Formula & Symmetry & Case & Method & Remark & Result \\
\hline
one Cl2 molecule on free-standing monolayer h-BN with a triangular nine-atom hole (six B and three N) whose 9 rim atoms each carry one H & - & - & RPBE-D3(0) on r2SCAN+rVV10 geometries & r2SCAN+rVV10 missed its lab check on the few such cases measured; the gas may also react with the sheet & physisorption binding energy E_b (negative for a bound state) -0.360 eV \\
amorphous InGaZnO4 generated with a cooling rate of 270 K/ps & - & Ga atom (neighbours O at 1.79, 1.83, 1.85 and 1.99 Å; nearest metal Ga at 2.72 Å; 3.15 Å from the defect) at an O vacancy (charge +2; the missing O was bonded to 2 In and 1 Ga; nearest metals In at 2.6 Å, In at 2.6 Å, Zn at 2.8 Å, In at 2.9 Å and Ga at 3.1 Å) & HSE06 on r2SCAN geometries & such values missed their lab check; a learned potential made the glass & NQCC C_Q for Ga-71 28.9 MHz; electric-field-gradient (EFG) asymmetry η 0.37 \\
Rh & Fm-3m & free-standing 0.66 nm thick (111) film, 3 atomic layers, with 8 O atoms/nm² adsorbed in an ordered layer on the top face, 300 K, current along [10-1] & RPBE on rescaled r2SCAN geometries & not checked against measurements; functionals differ widely on its moments & Sharvin conductance per unit width 12.0 G₀/nm; ballistic conductance per unit cross-sectional area 1.39 ×10¹⁵ S/m²; (G_bal/A)/(G_bal/A)_bulk 0.614; conductivity relative to bulk at the same constant relaxation time 0.346; majority-spin fraction of the ballistic conductance 52 %; fraction of the adsorbate-free film's ballistic conductance along the same lattice direction 0.684 \\
amorphous SiO2 with 4.1 OH per nm² & - & band of the Si-O stretch of OH bonded to Si (mixed with the bend of OH bonded to Si; motion of the slab's own bonds; the higher in wavenumber of 2 such; one mode per cell) at the reacting site after the step O-H* + SiH3(NiPr2) → O-SiH3* + HNiPr2, 1.5 nm² cell & rev-vdW-DF2 & such values missed their lab check in r2SCAN+rVV10; one small patch, and a learned potential made the glass; the product may have lower forms & vibrational frequency in the harmonic approximation 1037 cm^-1 \\
SrAl2Ge2 & P-3m1, No. 164 & r2SCAN structure & PBEsol & it has a gap, or nearly one, in some functional, so may be no metal & specific Sharvin conductance, (0001) plane 0.0598 ×10¹⁵ S/m²; specific Sharvin conductance, (10-10) plane 0.106 ×10¹⁵ S/m²; specific Sharvin conductance, (11-20) plane 0.108 ×10¹⁵ S/m²; specific Sharvin conductance, (10-11) plane 0.0999 ×10¹⁵ S/m² \\
gas-phase reaction Sb(SiH3)3 → Sb(SiH3)2 + SiH3 & - & - & a collision-limit estimate on PBE0-D3(BJ) & not checked against measurements & upper-limit estimate of log10(k_∞ / s⁻¹) at T = 200 °C -8.7; upper-limit estimate of log10(k_∞ / s⁻¹) at T = 300 °C -4.0; upper-limit estimate of log10(k_∞ / s⁻¹) at T = 400 °C -0.6 \\
polar orthorhombic hafnium oxide & Pca21, No. 29 & point defect O_i, in its lowest form at each charge & DD-r2SCAN & not checked against measurements & V_rel (q = 0) 6.4 Å^3; biaxial strain coefficient of the formation energy, (001) plane, tensile strain positive, charge state q = 0 -41 meV/%; strain coefficient of the formation energy for uniaxial stress along [100], tension positive, charge state q = 0 -18 meV/% \\
bare W(100) & - & one impact of a neutral 15 eV He atom, incident along the normal, on a line that passes 1.19 Å from W at the top and 1.11 Å from W 1.5 Å below the top, slab at 0 K & r2SCAN molecular dynamics & not checked against measurements; one trajectory, not a mean & E_kin(reflected He) 13.53 eV; E_f/E_i of the scattered He 90.2 %; exit angle of the scattered He from the surface normal 43 degrees; deflection angle of the reflected He from its incoming direction 137 degrees \\
fluorinated β-Ga2O3(010) with 11.6 F/nm² & - & reaction Ga* + 3 F* + 2 HBr(g) → Ga vacancy + GaFBr2(g) + 2 HF(g) at a top Ga atom (originally bonded to 3 F and 2 O), 1.37 nm² cell & RPBE//r2SCAN+rVV10 & r2SCAN+rVV10 missed its lab check on which materials etch; the surface is metastable, as it has a lower form & overall ΔE per removed atom 1.16 eV \\
antipolar orthorhombic (Pbca) ZrO2 with Gd on 3.12% of the cation sites and Nb on 3.12% of the cation sites & - & stress-free, one quasi-random Zr30GdNbO64 cell & r2SCAN+rVV10 & not checked against measurements & relative energy (polar Pca2_1 phase = 0) -14.2 meV per formula unit \\
interstitial N in a stack of monoclinic HfO2(010) between W(110) electrodes with 5.6 more O per nm² & - & 1.7 Å from the electrode's outer plane at interface 1, 9.4×10¹³ per cm² & LAK & one site in one model; the defect moves or rebonds away from this site; not checked against measurements & defect formation energy for electrons exchanged with the electrode Fermi level, with respect to N2 molecules -1.12 eV \\
clean Cu(111) surface & - & MoCl5 adsorbed on a full inhibitor layer of pyridine (bound by pyridine → C5H4N* + ½ H2; 4.7 per nm²), less one molecule per cell,, 1.48 nm² cell & r2SCAN+rVV10 & not checked against measurements & E_ads of the molecule (negative = bound) -3.61 eV \\
TiO2 (rutile) & - & (110) film strained 25% of the way to the lattice of WO2, space group Imma, the ideal rutile cell's axes a ≤ b, single domain at 0 K and fixed strain & r2SCAN+rVV10 with PBEsol's Born charges and ε∞ & this method missed its lab check; undoped rutile TiO2 comes out much too soft & large-signal ε_r (E ⊥ film plane, ±1 MV/cm) 125; through-thickness polarization induced by a 1 MV/cm field 10.99 μC/cm²; dielectric energy storage density under a field of 1 MV/cm perpendicular to the film 5.20 J/cm³ \\
SiN_ads → N_ads + Si_ads on IrAl(110), Al/Ir-terminated & - & - & harmonic transition-state theory on rev-vdW-DF2 & this method missed its lab check on barriers & log10 of the forward rate constant in s⁻¹ at 200 °C 5.6; log10 of the forward rate constant in s⁻¹ at 300 °C 6.9; log10 of the forward rate constant in s⁻¹ at 400 °C 7.8; log10 of the site-normalized backward rate constant in s⁻¹ at unit coverages, 300 °C 8.5 \\
gas-phase reaction TiI(NMe2)3 → TiI(NMe2)2 + NMe2 & - & - & a collision-limit estimate on r2SCAN-D4//PBE0-D3(BJ) & not checked against measurements & upper-limit estimate of log10(k_∞ / s⁻¹) at T = 200 °C -15.7; upper-limit estimate of log10(k_∞ / s⁻¹) at T = 300 °C -9.4; upper-limit estimate of log10(k_∞ / s⁻¹) at T = 400 °C -4.9 \\
HfO2:(Sc,Nb) in the polar Pca2₁ phase, on 12.5% and 12.5% of cation sites respectively & - & stress-free, one quasi-random Hf24Sc4Nb4O64 cell & r2SCAN+rVV10 & - & average Z*_Born(Sc) 4.03 e; average Z*_Born(Hf) 5.26 e; average Z*_Born(Nb) 6.20 e; average Z*_Born(O) -2.61 e \\
O at an interstitial site in the Σ3(111)[1-10] symmetric tilt grain boundary of bcc Mo & - & one O atom per 0.17 nm² of boundary, pulled along its normal at 0 K with the lateral lattice held, 30-site bicrystal 4.5 Å across at its narrowest with boundaries 14 Å apart & r2SCAN & not checked against measurements & relative change in ideal tensile strength σ_max from the clean-boundary value -43.8 % \\
alpha-alumina & - & point defect Si_O, with the pure elements as reservoirs & HSE06 & not checked against measurements & defect formation energy E^f for a mid-gap Fermi level 11.75 eV; ground-state defect charge for E_F − E_V = E_g/2 4 e; E_f(q = +4, E_F = E_VBM) -4.47 eV; E_f(q = +3, E_F = E_VBM) -0.12 eV; E_f(q = +2, E_F = E_VBM) 4.58 eV; E_f(q = +1, E_F = E_VBM) 9.41 eV \\
SrHfO3-based perovskite alloy with 1 Al on the Hf sublattice and 1 F on the O sublattice per 8 formula units & - & lowest arrangement found, stress-free, space group P1, pseudocubic axes a ≤ b ≤ c & PBEsol & the same calculation in PBEsol on the r2SCAN+rVV10 structure missed its lab check & electronic contribution to the permittivity along a 4.30; high-frequency dielectric constant along b 4.31; high-frequency dielectric constant along c 4.27 \\
polar orthorhombic HfO2 doped with 25% Zr (cation-site basis), dopant-ordered by filling adjacent cation planes perpendicular to the Pca2_1 c axis in turn & - & stress-free, Hf24Zr8O64 cell, uniform polarization reversal with the polar and spacer layers swapping roles & PBEsol & not checked against measurements & end-point energy difference of the switching path (final minus initial) at fixed dopant arrangement 0.0 meV per formula unit; spontaneous polarisation along c, taken as half the switched charge 54.4 μC/cm² \\
decomposition of adsorbed NH2NH to adsorbed NH2 and adsorbed NH on the Ru(10-11) surface & - & - & r2SCAN+rVV10//rev-vdW-DF2 & the same calculation in rev-vdW-DF2 missed its lab check & activation energy (E_a) relative to the adsorbed reactant state 0.61 eV \\
interstitial Ru in amorphous Ru46W28N26 & - & relaxed from the largest voids, mean over sites & r2SCAN & not checked against measurements; a learned potential made the glass; the glass settled further at some sites & solution energy with respect to elemental bulk Ru 0.85 eV \\
a shorted capacitor of polar (Pca21) Hf0.5Zr0.5O2 (001) between Si-ended MoSi2(001) electrodes & - & 8 cation planes thick, ordered alloy, tetragonal MoSi2 strained to fit the film, abrupt single-domain model, polarization counted from cubic fluorite, at the interface that the polarization points away from & r2SCAN+rVV10 & not checked against measurements & number of contacts from film Zr to electrode Si, normalized by interface area 3.8 per nm²; minimum distance between Zr in the film and Si in the electrode 2.76 Å; average contact length d_avg from zirconium in the film to silicon in the electrode 3.06 Å; number of contacts from film Hf to electrode Si, normalized by interface area 5.7 per nm²; minimum distance between Hf in the film and Si in the electrode 2.87 Å; average contact length d_avg from hafnium in the film to silicon in the electrode 3.17 Å \\
amorphous indium gallium oxide with an atomic In:Ga ratio of 1:1 & - & Ga atom (neighbours O at 1.83, 1.84, 1.86 and 1.88 Å; nearest metal In at 2.99 Å; 5.71 Å from the defect) at interstitial H (charge 0; as a hydroxyl; nearest metals Ga at 2.4 Å, Ga at 2.6 Å, In at 2.7 Å, In at 2.8 Å and Ga at 2.8 Å) & HSE06 on r2SCAN geometries & not checked against measurements; a learned potential made the glass; this method's Ga and In couplings were 30 to 70% too small in two measured radicals; the isotropic part lacks core polarization; this form is never the stable one in HSE06 & Fermi contact term of the ⁶⁹Ga nucleus 43.1 MHz; ⁶⁹Ga hyperfine tensor principal component with the smallest absolute value 40.6 MHz; intermediate-magnitude ⁶⁹Ga A-tensor principal component 40.7 MHz; ⁶⁹Ga hyperfine coupling A_zz (largest-magnitude principal value) 47.9 MHz \\